DFT results

[PBEsol] Ge2HfN4 (Pm, no. 6) (remark: doubtful): a = 8.104 Å